Calculated properties

formula, symmetry, system, method, remark, result
3C-SiC, F-43m, "Ar migration by the interstitial mechanism, path: the lowest for long-range travel, charge 0", DFT-HSE06, not checked against measurements, "barrier height for migration 1.61 eV; ΔV_m (> 0 if the migration barrier rises under compression) 3.0 Å3; minimum ∂E_m/∂ε_biax over orientations, (001) plane, tensile strain positive -82 meV/%; dE_m/dε for in-plane biaxial strain, (001) plane (ε > 0 in tension, max. over orientations) -31 meV/%; minimum strain derivative of the migration barrier over orientations, uniaxial stress along [110] (tensile strain positive) -173 meV/%; maximum strain derivative of the migration barrier over orientations, uniaxial stress along [110] (tensile strain positive) 86 meV/%"
Si₂N₂O/Si(001) stack, -, "N dangling bond (backed by two Si) (charge -1; 4.5 Å into the amorphous Si2N2O from the interface; nearest its centre are N at 0.0 Å, Si at 1.6 Å and Si at 1.6 Å) in a stack", PBEsol on HSE06 geometries, atoms' shifts narrowly missed their lab check; one small model of the interface, "change in N 1s binding energy on introducing the defect (initial-state model, single atom, lower in value of 2 kinds of site 2.9 Å from the defect centre) -0.74 eV; defect-induced initial-state N 1s binding-energy shift for one atom 2.9 Å from the defect center (higher-valued of 2 site types at that distance) -0.65 eV; initial-state O 1s BE with the defect minus that without it, for one atom 2.9 Å from the defect center -0.83 eV; initial-state Si 2p BE with the defect minus that without it, for one atom 3.0 Å from the defect center -0.52 eV; change in N 1s binding energy on introducing the defect (initial-state model, single atom, lower in value of 2 kinds of site 3.0 Å from the defect centre) -0.63 eV; defect-induced initial-state N 1s binding-energy shift for one atom 3.0 Å from the defect center (higher-valued of 2 site types at that distance) -0.51 eV"
amorphous In-Zn oxide (In:Zn = 1:1), -, "O atom (neighbours Zn at 2.03 Å (which has 4 O), In at 2.09 Å (5 O), In at 2.19 Å (6 O), In at 2.27 Å (6 O)), defect-free, quenched sample 1, 1 eV broadening, energy scale calibrated to ZnO's measured peak", LAK with a full core hole on r2SCAN geometries, not checked against measurements; a learned potential made the glass, "X-ray absorption cross-section σ at O K-edge peak 1 of 3 1.00 Mb; O K-edge XANES peak height (absolute cross section, 2nd of 3 peaks) 0.66 Mb; peak absorption cross section σ_peak at the oxygen K edge (3rd peak out of 3) 0.75 Mb"
CaZnSn, P63mc, r2SCAN structure, r2SCAN+SOC, -, ρ₀λ product along a (constant mean free path approximation) 87.4 ×10⁻¹⁶ Ω m²; ρ₀λ product along c (constant mean free path approximation) 165 ×10⁻¹⁶ Ω m²; constant-mean-free-path ρλ (harmonic mean over the three principal axes) 104 ×10⁻¹⁶ Ω m²